DFT results

DFT (PBEsol) predicts that Bi2S2Se (Immm, #71) has a hole conductivity effective mass (directional harmonic mean) of 0.222 m₀, a polycrystalline shear modulus in the Voigt-Reuss-Hill approximation of 13.01 GPa, a Young's modulus E in the Hill approximation of 35.23 GPa, a ν_VRH of 0.354 and a polycrystalline longitudinal sound velocity of 3.015 km/s.

HISS predicts that BeHg2Se3 (Cmc21) has a hole conductivity effective mass (directional harmonic mean) of 0.281 m₀.

HSE06 hybrid DFT predicts that Ti2LaCsO6 (C2/m, #12) (remark: doubtful) has a hole conductivity effective mass (directional harmonic mean) of 1.147 m₀.

DFT (PBEsol) predicts that HfK2BrI5 (I4mm, #107) (remark: doubtful) has a hole conductivity effective mass (directional harmonic mean) of 0.667 m₀.

DFT (PBEsol) predicts that LuKPo2 (P6_3/mmc, #194) has a hole conductivity effective mass (directional harmonic mean) of 0.253 m₀, a polycrystalline shear modulus in the Voigt-Reuss-Hill approximation of 16.28 GPa, a Young's modulus E in the Hill approximation of 40.75 GPa, a C11 of 50.29 GPa and a C12 of 17.93 GPa.

TM predicts that MoZnN2 (P6_3/mmc, #194) has a hole conductivity effective mass (directional harmonic mean) of 0.826 m₀.

r2SCAN meta-GGA predicts that ThCa2S4 (Cmmm, #65) (remark: doubtful) has a hole conductivity effective mass (directional harmonic mean) of 1.389 m₀.

DFT-LDA predicts that GaZn3ScO6 (R3m, #160) has a hole conductivity effective mass (directional harmonic mean) of 1.033 m₀.

r2SCAN+D3(BJ)-ATM gives Cd2Si2P3As (C2, #5) a hole conductivity effective mass (directional harmonic mean) of 0.259 m₀.

r2SCAN meta-GGA gives Ca4NaB3N6 (Im-3m, #229) a hole conductivity effective mass (directional harmonic mean) of 0.800 m₀.

vdW-DF-cx gives TiPbF6 (Fm-3m, #225) a hole conductivity effective mass (directional harmonic mean) of 0.681 m₀, a polycrystalline shear modulus in the Voigt-Reuss-Hill approximation of 13.49 GPa, a Young's modulus E in the Hill approximation of 37.43 GPa, a C11 of 142.2 GPa and a C12 of 11.57 GPa.

mBJ predicts that HgCa3F8 (Pm-3m, #221) has a hole conductivity effective mass (directional harmonic mean) of 2.916 m₀.

r2SCAN meta-GGA predicts that MgHgS2 (R3m) has a hole conductivity effective mass (directional harmonic mean) of 0.352 m₀.

HSE06 hybrid DFT predicts that Sn2CaSrTe3S (Pm, #6) has a hole conductivity effective mass (directional harmonic mean) of 0.376 m₀ and an energy relative to the composition-weighted average of SrCaSn2Te4 and SrCaSn2S4 in their P2/m forms of 25.24 meV per atom.

r2SCAN meta-GGA predicts that Co4Nb2Ta2Si3Ge (I-42m, #121) (remark: doubtful) has a hole conductivity effective mass (directional harmonic mean) of 1.137 m₀.

DFT (PBEsol) predicts that CdZn5Te5Se (Cm, #8) has a hole conductivity effective mass (directional harmonic mean) of 0.216 m₀, a polycrystalline shear modulus in the Voigt-Reuss-Hill approximation of 21.85 GPa, a Young's modulus E in the Hill approximation of 57.17 GPa, a maximum zone-centre vibrational frequency of the computational cell of 194.8 cm^-1, an energy relative to the composition-weighted average of Cd6Te5Se and Zn6Te5Se in their Cm forms of 10.90 meV per atom and a ν_VRH of 0.308.

r2SCAN meta-GGA predicts that Zn4Be2Se4STe (P1, #1) has a hole conductivity effective mass (directional harmonic mean) of 0.389 m₀.

HSE06 hybrid DFT predicts that LaAlBr6 (Fm-3m) (remark: doubtful) has a hole conductivity effective mass (directional harmonic mean) of 1.361 m₀.

rVV10 gives NiSe6Br2 (P-1, #2) a hole conductivity effective mass (directional harmonic mean) of 1.129 m₀, a polycrystalline shear modulus in the Voigt-Reuss-Hill approximation of 10.84 GPa, a Young's modulus E in the Hill approximation of 28.05 GPa and a ν_VRH of 0.293.

N12 predicts that Zn4Se2STe (Cm) has a hole conductivity effective mass (directional harmonic mean) of 0.300 m₀ and an energy relative to the composition-weighted average of Zn4S3Te and Zn4Se3Te in their Cm forms of 6.222 meV per atom.

DFT (PBEsol) predicts that BaTeF6 (C2/m, #12) (remark: doubtful) has a hole conductivity effective mass (directional harmonic mean) of 0.982 m₀.

r2SCAN meta-GGA predicts that ordered Rb0.5Li0.5Br (Immm, #71) (remark: doubtful) has a hole conductivity effective mass (directional harmonic mean) of 1.220 m₀.

DFT (PBEsol) predicts that NaCaP (P-62m) has a hole conductivity effective mass (directional harmonic mean) of 0.438 m₀, a polycrystalline shear modulus in the Voigt-Reuss-Hill approximation of 33.24 GPa, a Young's modulus E in the Hill approximation of 80.19 GPa, a C11 of 85.28 GPa and a C12 of 24.42 GPa.

HSE06+D3(BJ) gives TiHf3N4Br4 (Pm, #6) a hole conductivity effective mass (directional harmonic mean) of 0.831 m₀, a polycrystalline shear modulus in the Voigt-Reuss-Hill approximation of 29.96 GPa, a Young's modulus E in the Hill approximation of 78.05 GPa, a maximum zone-centre vibrational frequency of the computational cell of 744.8 cm^-1, an energy relative to the composition-weighted average of TiNBr and HfNBr in their R-3m forms of 15.61 meV per atom and a ν_VRH of 0.303.